| Formula | Space group | Case | Functional | Remark | Result |
|---|---|---|---|---|---|
| nickel monosilicide (NiSi) | No. 62 | Ir diffusing by the vacancy mechanism, Ni sublattice, paired with V_Ni, lattice parameters b < a < c | optB86b-vdW on r2SCAN geometries | the same calculation in r2SCAN missed its lab check | activation energy of diffusion at a fixed vacancy concentration 2.69 eV |
| ZB gallium monoarsenide | - | (Ga$_{\mathrm{As}}$ + As$_{\mathrm{Ga}}$) complex, charge -1, spin 1/2, about C3v symmetry, nucleus: Ga with 4 As at 2.44 to 2.46 Å, 2.46 Å from the atom with the most spin, mean of 6 alike | PBEsol on HSE06 geometries | this charge is never the stable one; rough, as it's sensitive to the k-mesh; the isotropic part lacks core polarization | isotropic hyperfine parameter a(⁶⁹Ga) 46.8 MHz; b(⁶⁹Ga) (axial hf term, A∥ = a + 2b) 2.28 MHz |
| Na adatom on bare TaC(100) | - | - | RPBE | the same calculation in r2SCAN+rVV10 missed its lab check on barriers; the program warned about an electronic state | ΔE$_{hop}$, easy direction 0.083 eV |
| excess In atom in non-crystalline Ga$_{2}$O$_{3}$ | - | q = +3, midgap Fermi level, mean over the most stable site in each supercell | DD-PBE0 on r2SCAN geometries | not checked against measurements; a learned potential made the glass | insertion energy relative to an isolated In atom -5.32 eV |
| monoclinic gallium sesquioxide | - | (Zn$_{\mathrm{Ga}}$ + Fe$_{\mathrm{Ga}}$) complex, charge 0, spin 2, on the Ga site with 4 O at a mean 1.84 Å and the Ga site with 6 O at a mean 2.00 Å, about C1 symmetry, nucleus: O with 3 Ga at 1.86 to 2.06 Å and 1 Fe at 2.13 Å, 2.13 Å from the atom with the most spin | PBEsol on HSE06 geometries | - | isotropic hyperfine parameter a for ¹⁷O -11.6 MHz; axial component of the ¹⁷O hyperfine tensor, (A∥ − A$_{iso}$)/2 -3.21 MHz; oxygen-17 quadrupole coupling constant (QCC) -2.20 MHz; Voronoi spin population of the atom 0.076 electrons |
| diffusion of Y along the Rh(111)–α-Al$_{2}$O$_{3}$(0001) coincidence boundary, Al$_{2}$O$_{3}$ being Al-terminated | - | 3:1 lattice match, 30° rotation, strains of -2.2% and -2.2% in Al$_{2}$O$_{3}$ | RPBE | the same calculation in r2SCAN missed its lab check; an idealized interface; the cell's two interfaces act on each other across the thin layer | energy of Y in the substitutional position above its ground-state configuration there 0.08 eV; energy difference between the substitutional Y–vacancy pair on Rh sites and the most stable state of Y there 0.00 eV |
| Si(111), with one CH3 on each top Si atom | - | F atom (bonded to C of the surface) of reacted F2 (split into CH3F (with CH3 from the slab, with no bond to the surface) and F (on Si)), coverage 0.87 per nm² | HSE06 ΔSCF on r2SCAN+rVV10 geometries | not checked against measurements; other products may be lower | F 1s BE shift (reference: F attached to F in F$_{2}$ vapor) -5.61 eV |
| near-interfacial O vacancy in the HfO$_{2}$/GaAs(001) heterostructure (Ga-terminated substrate) | - | 2.3 Å into the amorphous HfO2 from interface 2, the lower cation-terminated (001) face of GaAs against HfO2, at a site bonded to 3 Hf | HISS | one site in one model; one charge is only metastable; the defect moves or rebonds away from this site; a charge may be bound only by the small cell; the same calculation in HSE06 missed its lab check | +1/0 trap level above the GaAs valence band edge 2.45 eV |
| unmodified GaN (10$\bar{1}$0) surface | - | ordered monolayer of the alcohol C18H38O (R-OH → RO* + H*, R = octadecyl, H* on a surface anion), 4.06 molecules/nm², 2 per cell | r2SCAN+rVV10 on rev-vdW-DF2 geometries | this kind of calculation missed its lab check; such changes were mostly too negative | WF shift vs. uncoated substrate (flat-band vacuum-level step) -0.28 eV |
| amorphous oxide with a metal composition of In:Ga:Zn = 4:2:3 | - | O atom (bonded to 3 In and 1 Zn; 2.62 Å from the defect) at an O vacancy holding one H (charge -1; as H on metal; the missing O was bonded to 2 In and 1 Ga; nearest metals In at 1.8 Å, In at 1.8 Å, Ga at 2.1 Å, In at 3.1 Å and Ga at 3.2 Å) | LAK on r2SCAN geometries | such values missed their lab check; a learned potential made the glass; it may ionize in a larger cell; metals trap two of the electrons, and in HSE06 such forms are almost never as stable as charge +1 | ¹⁷O quadrupole coupling constant (C_Q) -1.54 MHz |
| the gas-phase reaction MoCp2 + Si(OH)(CH3)(OSiH3)2 → MoH(OSi(CH3)(OSiH3)2)Cp2 | - | second reactant: a molecular model of a silanol beside a methyl; surface modeled: a low-k organosilicate | transition-state theory with Eckart tunneling on PW6B95-D3(BJ)//ωB97X-D3(BJ) | not checked against measurements; needs a change of spin, so may be far slower; another path, which needs no crossing of spins, may set the rate | common logarithm of the limiting high-pressure second-order rate constant in cm³/(molecule·s) at 100 °C via the singlet pathway -18.7; common logarithm of the limiting high-pressure second-order rate constant in cm³/(molecule·s) at 200 °C via the singlet pathway -18.5; common logarithm of the limiting high-pressure second-order rate constant in cm³/(molecule·s) at 300 °C via the singlet pathway -18.3; common logarithm of the limiting high-pressure second-order rate constant in cm³/(molecule·s) at 400 °C via the singlet pathway -18.1 |
| amorphous In-Ga oxide (In:Ga = 3:1) | - | Ga atom (bonded to 4 O; to 5 O without the defect; 2.38 Å from the defect) at an O vacancy holding one H (charge +1; as H on metal; the missing O was bonded to 2 In and 2 Ga; nearest metals Ga at 1.9 Å, In at 2.3 Å, Ga at 2.4 Å, In at 2.5 Å and Ga at 3.4 Å) | LAK on r2SCAN geometries | such values missed their lab check; a learned potential made the glass; the structure isn't a minimum in HSE06; includes a lasting rearrangement of the glass | ⁷¹Ga C_Q 16.6 MHz |
| reaction Ru(hfac)2(CO)2* → Ru(hfac)2(CO)* + CO* on Ru(0001) precovered with 3.8 NH per nm² | - | 1.59 nm² cell, hfac: hexafluoroacetylacetonate | RPBE//rev-vdW-DF2 | the reactant is unbound in this method, so this means little | energy barrier for the surface reaction from the adsorbed initial state 0.03 eV |
| amorphous In-Zn oxide (In:Zn = 1:5) | - | Zn atom (bonded to 4 O; 3.32 Å from the defect) at an O vacancy (charge +2; the missing O was bonded to 4 Zn; nearest metals Zn at 1.9 Å, Zn at 2.2 Å, Zn at 2.5 Å, Zn at 2.5 Å and Zn at 3.3 Å) | r²SCAN | not checked against measurements; a learned potential made the glass; without the cell's charged background, about 0.2 eV higher per unit of positive charge; with the core hole its sign may differ | initial-state Zn 1s core-level binding energy shift relative to the Zn average in the defect-free film 0.01 eV; ΔE$_{B}$(Zn 1s, initial state) with respect to the same site in the defect-free cell 0.01 eV |
| second transition state in the aqueous cleavage of the Si-O bond of Si(OH)3-OSi(NH2)3 (a cluster model of silicon oxynitride) by H3PO4 | - | 3 further explicit waters, etchant at 1 mol/L, associative path; at this point: Si-O breaks and 2 H transfers | ωB97M-V/SMD//B3LYP-D4 | - | Si–O(leaving group) Wiberg bond index 0.38; net atomic charge of the silicon centre from intrinsic atomic orbitals 1.88 e; q$_{IAO}$(leaving O) -0.93 e |
| sapphire (aluminum(III) oxide) | - | Au$_{\mathrm{Al}}$ center, charge 0, spin 1, about C3 symmetry, nucleus: O with 3 Al at 1.82 to 1.95 Å and 1 Au at 2.06 Å, 2.06 Å from the atom with the most spin, mean of 3 alike | HSE | - | p-projected spin magnetization within the atom's PAW sphere 0.138 electrons |
| monoclinic hafnium(IV) oxide | - | (W$_{\mathrm{Hf}}$ + C$_{\mathrm{O}}$) complex, charge -2, spin 1, on the O site with 4 Hf at a mean 2.20 Å, about C1 symmetry, nucleus: W with 1 C at 2.04 Å and 6 O at 2.07 to 2.23 Å, part of the defect and with the most spin | HSE | transition-metal guests' couplings missed their lab check; the orbital term is left out, and may be large; the isotropic part lacks core polarization; in a test radical the isotropic part was over 25% off the all-electron value | axial hyperfine parameter b for ¹⁸³W (with A∥ = a + 2b) -9.23 MHz |
| Ho-doped tetragonal (P42/nmc) HfO$_{2}$ with Ho on 12.5% of cation sites and compensating vacancies on 3.12% of O sites | - | stress-free, Hf$_{28}$Ho$_{4}$O$_{62}$ SQS supercell, one configuration | DFT-LDA | not checked against measurements; the tetragonal cell is distorted, and is tetragonal only on average | shortest lattice parameter of the pseudocubic cell 5.053 Å; b$_{pc}$ (a$_{pc}$ ≤ b$_{pc}$ ≤ c$_{pc}$) 5.055 Å; largest of the three pseudocubic cell lengths 5.070 Å |
| bare Co(0001) slab | - | surface Co atom (bonded to 9 Co, and to N of the adsorbate; 0.1 Å above the adsorbate-free surface's top heavy atom; one of 3 alike) beside the adsorbed product of the step NMe2* → NMe* + CH3* (earlier: NMe2 is adsorbed alone), areal coverage of 1.19 per square nanometer | r2SCAN on r2SCAN+rVV10 geometries | the product may have lower forms | ground-state Bader charge of Co 0.19 e; final-state Bader charge of Co, including the core-hole charge 0.05 e; ground-state local spin moment of Co 1.80 μ_B; on-site spin magnetic moment μ$_{s}$ of Co (XPS final state, with core hole) 0.44 μ_B |
| GaAlSb$_{2}$ | No. 115 | H$_{\mathrm{Sb}}$ center, chemically ordered alloy, elemental reservoirs (Δμ$_{i}$ = 0 for all species) | rev-vdW-DF2 with HSE06 band edges | not checked against measurements | defect formation energy with E$_{F}$ halfway between the VBM and CBM 2.27 eV; most stable charge state with the Fermi level at midgap 0.00 e |
| AlSb:Si (F-43m, N_Si = 5.4×10²⁰ cm⁻³, 3.12% of Sb sites) | - | neutral dopant repeated periodically, cell clamped at the dopant-free r2SCAN+rVV10 lattice, SO coupling ignored | HSE06 on r2SCAN geometries | this method missed its lab check | optical m* for p-type carriers 0.414 m₀; Drude plasma frequency 1.34 eV |
| amorphous oxide with a metal composition of In:Ga:Zn = 2:1:2 | - | O atom (bonded to 1 In and 3 Zn; 3.81 Å from the defect) at two interstitial H from a split H2 (charge 0; as one H on metal and a hydroxyl; the metals nearest to either H are In at 1.9 Å, Zn at 2.4 Å, Zn at 2.4 Å, Zn at 2.5 Å and Zn at 2.5 Å) | HSE06 on r2SCAN geometries | such values missed their lab check; a learned potential made the glass | ¹⁷O quadrupole coupling constant (C_Q) 1.19 MHz |
| product complex of the gas-phase abstraction Ni(tmeda)Cl2 + F → Ni(CH3N(CH3)CH2CHN(CH3)CH3)Cl2 + HF | - | doublet; tmeda: tetramethylethylenediamine | PW6B95-D3(BJ)//ωB97X-D3(BJ) | not checked against measurements; spin-contaminated | enthalpy relative to the separated reactants at 298 K -257.2 kJ mol⁻¹ |
| hydroxylated m-ZrO$_{2}$($\bar{1}$11) (4.5 bridging OH nm⁻²) | - | reaction O-H* + Si2Cl6 → O-Si(SiCl3)Cl2* + HCl (first ligand exchange; SiCl3 = trichlorosilyl), 1.33 nm² supercell | rev-vdW-DF2//r2SCAN+rVV10 | r2SCAN+rVV10 missed its lab check on barriers; a higher saddle may lie on the way; the saddle covers only part of the step | ΔE‡ relative to the adsorbed reactants 0.93 eV; ΔE$_{TS}$ (vs. separated reactants) -1.26 eV; overall barrier for reaction and desorption, taken as the largest uphill energy difference from any earlier to any later state 1.43 eV |
| gaseous MoH(CH3)Br4 | - | - | ωB97X-D3(BJ) | - | μ 2.28 D |
| a Ge dangling bond (backed by three Ge) near the interface of GeO2 on Ge(001) | - | 0.9 Å into the Ge from interface 1, total charge 0, reaction: Ge• + HCl → Ge-Cl + H | r2SCAN+rVV10 | one path at one site in one model; an end point may not be fully relaxed; may include a change elsewhere in the stack; not checked against measurements | activation barrier in the forward direction 1.47 eV; activation energy for the reverse reaction, E$_{a}$,r 0.26 eV; reaction energy, ΔE 1.21 eV |
| metathesis reaction SiHCl$_{2}$CH$_{3}$ + Al(CH$_{3}$)$_{3}$ → SiHCl(CH$_{3}$)$_{2}$ + Al(CH$_{3}$)$_{2}$Cl in the gas phase | - | - | r2SCAN-D4//ωB97X-D3(BJ) | not checked against measurements | ΔH‡(298 K) relative to separated reactants on the singlet surface 60.1 kJ mol⁻¹ |
| excess Fe atom in non-crystalline Al$_{2}$O$_{3}$ | - | q = +1, midgap Fermi level, mean over the most stable site in each supercell | r2SCAN+rVV10 on r2SCAN geometries | not checked against measurements; a learned potential made the glass | solution energy relative to bulk Fe 1.79 eV; insertion energy relative to an isolated Fe atom -3.10 eV |
| aqueous cleavage of the Si-O bond of the silicon oxynitride cluster model Si(NH$_{2}$)$_{2}$(OH)-OSiH$_{3}$ by HF$_{2}$⁻ with NH$_{4}$⁺ | - | associative mechanism, 3 additional explicit waters, preformed etchant complex at 1 mol/L | r2SCAN-D4/SMD//B3LYP-D4 | this method missed its lab check; the change with temperature is unreliable; probably overstates the barrier, as another protonated group would leave first | per-bond log10 TST rate (rate in s⁻¹) for 1 M preassociated etchant at T = 80 °C 1.2 |
| CHF$_{3}$ on the wurtzite ZnO (10$\bar{1}$0) surface, bare | - | adsorbed as the whole molecule, 0.75 per square nanometre | r2SCAN+rVV10 | - | surface preparation energy (distortion to the adsorption geometry) 0.05 eV; deformation energy of the adsorbate 0.03 eV; interaction energy of the strained adsorbate and surface in the distortion/interaction analysis -0.70 eV; non-local van der Waals contribution to the adsorption energy -0.20 eV; zero-point energy change upon adsorption (ΔZPE) 0.02 eV; largest harmonic wavenumber of the adsorbed species 3132 1/cm |
| surface obtained by adding 4.7 F atoms per nm² to bare W(110) | - | recoil ejection of F from the surface, 0.85 nm² slab at 0 K, F launched along the outward normal from 0.12 Å below the top atom, 3 bonds to substrate W | RPBE on r2SCAN geometries | the same calculation in r2SCAN missed its lab check on differences between elements' cohesive energies | energy cost of removing a neutral fluorine atom with all atomic positions fixed 4.70 eV |
| amorphous In-Zn oxide (In:Zn = 2:1) | - | O atom (neighbours In at 2.09 Å (which has 5 O), In at 2.15 Å (6 O), In at 2.18 Å (5 O), In at 2.31 Å (6 O); 2.48 Å from the defect) at an O vacancy (charge +2; the missing O was bonded to 4 In; nearest metals In at 2.1 Å, In at 2.3 Å, In at 2.5 Å, In at 2.6 Å and In at 3.3 Å), 1 eV broadening, energy scale calibrated to ZnO's measured peak | LAK with a full core hole on r2SCAN geometries | not checked against measurements; a learned potential made the glass | oxygen K-edge photoabsorption cross section at peak 1 of 3 0.88 Mb; σ$_{abs}$ at O K-edge peak 2 of 3 0.61 Mb; σ$_{abs}$ at the 3rd of 3 O K-edge peaks 0.78 Mb |